(101)-oriented alpha-cristobalite SiO2 with 4.9 Q3 Si-OH surface sites per nm², band of the O-H stretch of weakly hydrogen-bonded OH bonded to Hf and Si (one mode per cell) at the reacting site after the step O-HfBr3* + H2S → O-HfBr2(SH)* + HBr (earlier: HfBr4 binds at O-H and loses Br as HBr), 1.6 nm² per periodic cell
functional: r2SCAN+rVV10
remark: such values missed their lab check in r2SCAN+rVV10; the product may have lower forms
ν̃_harm: 3592 cm-1
harmonic frequency with H replaced by D: 2615 cm-1